DFT-LDA run on tetragonal In2GaAlSb4 (P-4m2) finished: ΔHf = -0.09 eV/atom
DFT-LDA run on monoclinic Cu2CdSnSeTe3 (Cm) finished: ΔHf = -0.19 eV/atom